Computed values

Crystal	Symmetry	Theory	Remark	Result
MoTe2 monolayer contacted by TiS2	-	r²SCAN+rVV10	-	unrelaxed work of separation W_sep 0.315 J m⁻²; sheet-to-surface distance 3.49 Å; contact work function 5.94 eV; change in vacuum level upon adsorption of the 2D material -0.857 eV
Ti6N5	C2/m	r²SCAN	-	K_0 247 GPa
film of YInO3 (11-20) on Nb2Se9 (010)	-	r²SCAN+rVV10 with HSE06 band edges	-	valence band offset E_v(film) − E_v(substrate) -2.11 eV; conduction band offset E_c(film) − E_c(substrate) -0.0268 eV
Li2O (111) covered by Rh (111)	-	r²SCAN+rVV10	-	separation between the metal and substrate slabs 2.43 Å
InSe (0001) [P6_3/mmc] with a ZrTe (10-11) overlayer, lattice match 2	-	r²SCAN+rVV10	-	minimum distance across the interface d_min 2.67 Å; interface dipole -1.69 eV
P-6m2 WN(10-12) on I41/a BaWO4(001)	-	r²SCAN+rVV10	this method failed a lab check: work of separation	W_sep 2.13 J m⁻²
Fm-3m LaH2(110) on P63/mmc Hf(10-11)	-	r²SCAN+rVV10	-	W_sep 1.90 J m⁻²; minimum distance across the interface d_min 2.07 Å; ΔΦ (film relative to the substrate) -2.24 eV
I41/a HfGeO4(112) on P63/mmc MoTe2(0001)	-	r²SCAN+rVV10	-	W_sep 0.459 J m⁻²; minimum distance across the interface d_min 3.04 Å; interface dipole 0.432 eV
film of CaF2 (111) on SiO2 (101) [I-42d], lattice match 2	-	r²SCAN+rVV10 with HSE06 band edges	-	valence band offset E_v(film) − E_v(substrate) -0.381 eV; conduction band offset E_c(film) − E_c(substrate) 1.28 eV
Pnma SrCaSn(100) on P63/mmc MoTe2(0001)	-	r²SCAN+rVV10 with HSE06 band edges	-	valence band offset E_v(film) − E_v(substrate) 0.955 eV; conduction band offset E_c(film) − E_c(substrate) 0.365 eV
HfRb2Te3O12	R-3m	r²SCAN	-	calculated density 5.64 g/cm³; energy relative to competing phases -96 meV per atom; cohesion energy 4.49 eV atom⁻¹
CuGaO2 (01-12) with a cubic GeTe (100) overlayer	-	r²SCAN+rVV10	-	W_sep 0.590 J m⁻²; minimum distance across the interface d_min 3.03 Å; interface dipole -0.326 eV